Crystal, Space group, Functional, E − E(Aem2) [meV per atom]
defect stannite ZnIn2Se4, I-42m, r²SCAN, -10.3